Zn2H4C(CO3)(OH)2 (Cmm2) (element: C) was studied in DFT (r2SCAN), where its mean screening shift of C 1s equals 2.04 eV.